{"formula": "CH3CH(CH3)OH* → CH3C(CH3)OH* + H* on Ru(0001) precovered with 5.9 Cl/nm²", "case": "1.02 nm² cell", "xc": "harmonic transition-state theory on optB88-vdW//rev-vdW-DF2", "remark": "the same calculation in rev-vdW-DF2 missed its lab check on clean surfaces' barriers; the barrier may be too high, as the path starts above the reactants' lowest state; the barrier may be too low, as DFT didn't follow the whole path; may be too fast, as any rise to the separated fragments isn't counted", "log10 of the forward rate constant in s⁻¹ at 200 °C": -0.3, "log10 of the forward rate constant in s⁻¹ at 300 °C": 2.2, "log10 of the forward rate constant in s⁻¹ at 400 °C": 3.9, "log10 of the reactive sticking coefficient at 300 °C, neglecting site blocking by the layer": -5.2}
{"formula": "hydroxylated hexagonal La2O3(0001), with 10.0 OH per nm²", "case": "surface O atom (bonded to 3 La, and to Al of the adsorbate; 0.8 Å below the adsorbate-free surface's top heavy atom) beside the adsorbed product of the step O-AlMe2* + H2O → O-AlMe(OH)* + CH4 (earlier: AlMe3 monomer binds at O-H and loses Me as CH4), coverage 0.83 per nm²", "xc": "PBEsol ΔSCF on r2SCAN+rVV10 geometries", "remark": "its lab check passed, but had no case like this; one of several forms of this termination; the surface is metastable, as it has a lower form; the substrate's O line converged slowly; the product may have lower forms; a little less sure, as it converged slowly", "O 1s BE shift from the substrate signal [eV]": 0.69}
{"formula": "cleavage of iodine from surface-bound AlClI2, with AlClI and I both staying adsorbed, on NiAl(100) terminated by aluminum", "xc": "r2SCAN+rVV10//rev-vdW-DF2", "remark": "the same calculation in rev-vdW-DF2 missed its lab check; no saddle, as the path falls straight to the products; the top lies below the separated reactants or products", "peak energy of the proposed reaction pathway with respect to the adsorbed reactant [eV]": -0.06, "highest energy on the proposed pathway, relative to the vapour-phase reactant [eV]": -3.26}
{"formula": "amorphous 2:3:1 indium-gallium-zinc oxide", "case": "O atom (bonded to 2 Ga and 1 Zn; 3.16 Å from the defect) at interstitial H (charge +1; as a hydroxyl; nearest metals Zn at 2.5 Å, In at 2.7 Å, Zn at 2.7 Å, In at 2.8 Å and Ga at 3.1 Å)", "xc": "r2SCAN", "remark": "such values missed their lab check; a learned potential made the glass; includes a lasting rearrangement of the glass", "¹⁷O quadrupole coupling C_Q (eQV_zz/h) [MHz]": 4.51, "η_Q": 0.78}
{"formula": "hexagonal Ti5Si3", "sg": "#193", "case": "solute Ge atoms, rich limits set by the pure elements or spontaneous vacancies, ignoring other compounds", "xc": "r2SCAN", "remark": "not checked against measurements", "activation energy for interstitial diffusion at equilibrium under Ti-rich conditions, referenced to the most stable site [eV]": 4.42, "activation energy for interstitial diffusion at equilibrium under Si-rich conditions, referenced to the most stable site [eV]": 2.50}
{"formula": "monoclinic HfO2", "case": "(S_{O} + Sn_{Hf}) complex, charge +1, spin 1/2, on the O site with 3 Hf at a mean 2.08 Å, about C1 symmetry, nucleus: Hf with 6 O at 2.06 to 2.18 Å and 1 S at 2.48 Å, 2.48 Å from the atom with the most spin", "xc": "r2SCAN on HSE06 geometries", "remark": "this charge is never the stable one; the isotropic part lacks core polarization", "isotropic component of the ¹⁷⁷Hf hyperfine tensor [MHz]": -12.4, "¹⁷⁷Hf anisotropic hyperfine parameter b (A∥ = a + 2b) [MHz]": -0.75}
{"formula": "amorphous oxide of In and Ga in the atomic ratio 1:5", "case": "Ga atom (bonded to 5 O; 2.34 Å from the defect) at interstitial H (charge +1; as a hydroxyl; nearest metals Ga at 2.3 Å, Ga at 2.5 Å, Ga at 2.7 Å, In at 2.9 Å and In at 3.1 Å)", "xc": "HSE06 on r2SCAN geometries", "remark": "such values missed their lab check; a learned potential made the glass", "⁷¹Ga C_Q [MHz]": -12.0}
{"formula": "SiHMe3 adsorbed on fluorinated bixbyite In2O3(111), with 3.4 bridging F per nm²", "case": "coverage 0.56 per nm², intact", "xc": "HSE06-D3//r2SCAN+rVV10", "remark": "not checked against measurements; at best metastable, as a reacted form is lower in r2SCAN+rVV10", "E_ad (negative values indicate attraction to the surface) [eV]": -0.96}